Computed values

K3Ta2NbO9 in #123 by vdW-DF (remark: doubtful) → hole effective mass (harmonic mean over directions) 1.523 m0
TlGeI3 in #160 by r2SCAN → hole effective mass (harmonic mean over directions) 0.191 m0
MgZn2Se3 in P3m1 by LDA → hole effective mass (harmonic mean over directions) 0.255 m0, Voigt–Reuss–Hill shear modulus 24.27 GPa, Young's modulus E in the Hill approximation 64.37 GPa, elastic constant C11 102.2 GPa, elastic constant C12 45.81 GPa
ordered Mg0.75Zn0.25Te in #215, +2% isotropic strain within the (111) plane by TPSS → hole effective mass (harmonic mean over directions) 0.370 m0, strain energy per atom 4.471 meV/atom, mean in-plane stress (negative in compression) 1.312 GPa
Ba2LaTaO6 in #12, (001) plane strained biaxially by +2%, remaining dimensions unchanged by RPBE → hole effective mass (harmonic mean over directions) 2.250 m0
YBiIn2O6 in P-3m1 by PBEsol → hole effective mass (harmonic mean over directions) 1.691 m0
Al2Sc3N5 in Immm by PBEsol → hole effective mass (harmonic mean over directions) 0.406 m0
SrAl2TiO6 in #123 by WC → hole effective mass (harmonic mean over directions) 0.629 m0
rhombohedral LaAlO3 in R-3c, +3% biaxial strain in the (11-20) plane by mBJ → hole effective mass (harmonic mean over directions) 1.496 m0
PbTi2SnO6 in #99 by GLLB-SC → hole effective mass (harmonic mean over directions) 0.611 m0
In2GaAlO6 in Cm, +2.25% shear strain between [100] and [010] by optB88-vdW (remark: doubtful: the differences between the cells may be largely numerical noise or rounding) → hole effective mass (harmonic mean over directions) 7.418 m0
chalcopyrite AgAlTe2, +1.5% isotropic strain within the (001) plane by PBE → hole effective mass (harmonic mean over directions) 0.246 m0, strain energy per atom 1.945 meV/atom, mean in-plane stress (negative in compression) 0.655 GPa